Calculations on a neutral vacancy on the silicon sublattice (VSi) in NpSi₂ (neptunium disilicide) [C2/c] (24-atom cell) with optPBE-vdW yield a density of states within about 0.4 eV of the Fermi level of 1.871 states/eV per atom, a net spin moment of the cell of 0.075 μB and a largest spin moment on one atom of 3.526 μB.
With DFT (r2SCAN), we obtain for oxygen-site nitrogen (NO) (site 4 of 7) in Mg₄Zn₃O₇ [Imm2] (7.14% N) a lattice constant a of 3.011 Å, a lattice constant b of 4.207 Å, a lattice constant c of 21.04 Å, a mean distance from the doped site to its 6 nearest neighbours of 2.113 Å and a change in volume per atom of 0.408 %.
With DFT-PBEsol, we obtain for SrAc₂S₂H₄ [I4/mmm] a mean electron effective mass of 0.76 electron masses.
Calculations on Ti₂Fe₃Pt₄ [C2/m] with DFT (r2SCAN) yield a lowest optical phonon at the zone centre (negative if imaginary) of 77.47 cm⁻¹.
With EAM (force field), we obtain for Au₅Ag₂Cu [I4/mmm] a bulk modulus of 144 GPa.
Calculations on Mg₄CuAu₂Ge [C2/m] with DFT (r2SCAN) yield a density of states within about 0.4 eV of the Fermi level of 0.265 states/eV per atom and an energy of mixing from Mg4Au3Ge and Mg4Cu3Ge in the R-3m structure of -6.010 meV/atom.
Calculations on indium-site gallium (GaIn) (8-fold site) in La₃Zn₈In₃ [C2/m] (1 in 6) with DFT (LDA) (remark: doubtful: it includes the strain energy of another functional's geometry) yield a substitution energy of -0.05 eV.
Calculations on a Cd₃Zn₂S₃Se₂(100) slab [Imm2] (8.1 Å film) with hybrid DFT (HSE06) yield an electron affinity of 3.80 eV.
Calculations on a La₂ScTiO₆(010) slab [P2₁/c] (5.7 Å film) with r2SCAN+D3(BJ)-ATM (remark: doubtful: it includes the strain energy of another functional's geometry) yield a surface energy of 1.35 J/m².
With PBEsol+DMFT, we obtain for ScVO3 [R-3] a largest lasting moment of a d shell in the paramagnet of 1.934 μB and a largest instantaneous moment of a d shell of 2.145 μB.
With DFT-PBEsol, we obtain for a SrAg₂Te₂(100) slab [I4/mmm] (8.4 Å film) a surface energy of 0.60 J/m².
With hybrid DFT (HSE06), we obtain for a MoRuAl(110) slab [I4mm] (8.3 Å film) a density of states within about 0.2 eV of the Fermi level of 0.457 states/eV per atom.
Calculations on magnesium-site zinc (ZnMg) (10-fold site) in Mg₁₂Sc [I4/mmm] (2.08% Zn) with DFT (r2SCAN) yield a lattice constant a of 10.13 Å, a lattice constant c of 5.789 Å, a mean distance from the doped site to its 10 nearest neighbours of 2.918 Å and a change in volume per atom of -1.110 %.
Calculations on Si₂Sb₂TeS₅ [P1] with rev-vdW-DF2 yield a density of 3.913 g/cm³, a mean distance to the nearest neighbour of 2.317 Å, a lattice constant a of 6.519 Å, a lattice constant b of 6.589 Å, a lattice constant c of 7.619 Å and a mean distance from Te to its nearest neighbour of 2.542 Å.
Calculations on a sheet of Ti₂PS₂ [R-3m] (3 layers) with vdW-DF3-opt2 yield a work function of 5.80 eV.
Calculations on MgPbSSe [P-6m2] with DFT-PBEsol yield a mean electron effective mass of 0.69 electron masses.
With DFT (r2SCAN), we obtain for Ti₆BP₂ [P-62m] a lattice constant a of 6.565 Å and a lattice constant c of 3.367 Å.
With PBEsol+D3(BJ), we obtain for an InAlTe₃(010) slab [Cc] (6.4 Å film) a calculated smallest direct gap of 1.064 eV.
Calculations on a La₂RhAs₂(11-20) slab [P6₃/mmc] (6.4 Å film) with DFT-PBEsol yield a surface energy of 1.27 J/m².
Calculations on the (001) surface of TiSiGe [P2/c] (6.3 Å film) with DFT (LDA) yield a calculated band gap of 0.00 eV.
With DFT (r2SCAN), we obtain for a neutral germanium-on-phosphorus antisite (GeP) in a sheet of GeP (germanium phosphide) (48-atom cell) a height between the outermost atoms of 4.750 Å, a mean outward shift of the defect site's first shell of neighbours of 0.006 Å and a largest shift of a host atom of 0.100 Å.
Calculations on a Zr₃Fe₂Cu(110) slab [P4/mmm] (4.4 Å film) with DFT (r2SCAN) (remark: doubtful) yield a density of states within about 0.2 eV of the Fermi level of 0.862 states/eV per atom.
Calculations on LaZnIn [C2/m] with DFT-PBEsol yield a density of states within about 0.4 eV of the Fermi level of 0.660 states/eV per atom, a shear modulus (Hill average) of 36.05 GPa, a Young's modulus (Hill average) of 89.59 GPa, a Poisson's ratio (Hill average) of 0.242, a longitudinal speed of sound in a polycrystal of 3.825 km/s and a transverse speed of sound in a polycrystal of 2.230 km/s.
With r2SCAN+D3(BJ), we obtain for WMo₃ReS₁₀ [Cm] a volume of 17.9 Å³ per atom.
With hybrid DFT (HSE06), we obtain for the (100) face of Zn₃Sb₂ (trizinc diantimonide) [P-1] (4.2 Å film) an ionization potential of 4.66 eV.
With DFT-PBEsol, we obtain for a neutral Pd vacancy (next to 9 Pd and 3 Ti) in Ti2Pd5 [P-1] (28-atom cell) a density of states within about 0.4 eV of the Fermi level of 0.743 states/eV per atom.
With GAM, we obtain for Mn₂TiS₄ [Cm] a net magnetic moment of 0.87 μB per atom.
Calculations on germanium-site indium (InGe) (9-fold site) in Y₅Ge₃ [Fmmm] (1 in 12) with DFT (LDA) (remark: doubtful: it includes the strain energy of another functional's geometry) yield a substitution energy of 1.16 eV.
Calculations on a sheet of WMoS₃Se [Pmc2₁] (3 layers) with DFT (LDA) yield a calculated smallest direct gap of 1.115 eV.
Calculations on Ta₃Mo₂Fe [P4/mmm] with DFT-PBEsol yield a lattice constant a of 3.155 Å, a lattice constant c of 9.379 Å, a density of 14.06 g/cm³, a mean distance to the nearest neighbour of 2.712 Å and a shortest distance between two atoms of 2.682 Å.
Calculations on a Sc₃Ru₂PdIn₃(10-10) slab [P-62m] (6.6 Å film) with DFT-PBEsol yield a work function of 3.73 eV.
Calculations on In₃Al₅P₆Sb₂ [Cm] with HSEsol yield a density of states within about 0.4 eV of the Fermi level of 0.050 states/eV per atom.